DFT results

the reaction MoCl4* → MoCl3* + Cl* on Mo(110) precovered with 7.1 NH per nm², 1.12 nm² cell
functional: rev-vdW-DF2
remark: the layer has a lower arrangement that the search missed; the barrier may be far too high, as the path may not begin at the reactant's lowest pose; the layer rearranges into a higher form than its reference, and a lower one may exist; the search may have missed a lower arrangement of the layer
breaking Mo-Cl bond distance at the TS: 2.84 Å
magnitude of the TS imaginary frequency with the slab atoms held fixed: 67 1/cm
q_Bader(ads) at the TS: -1.68 e
ZPVE correction to the forward barrier height: -0.02 eV